Calculated properties

Task: estimate the r²SCAN result for Ir-193 Mossbauer data on Ir2Li6Ge (space group R-3m, No. 166).
Answer: nuclear quadrupole splitting of Ir -2.84 mm/s, electric field gradient V_zz at Ir -18.4 ×10²¹ V/m² and Ir-site field-gradient asymmetry parameter 0.00